First-principles data

Crystal, Functional, Remark, n-type barrier height [eV], p-type barrier height [eV]
monolayer WSSe (S side down) on Ir(100), r²SCAN+rVV10 with HSE06 band edges, "this method failed a lab check: a barrier's change between two contacts, against spectra", 0.803, 1.13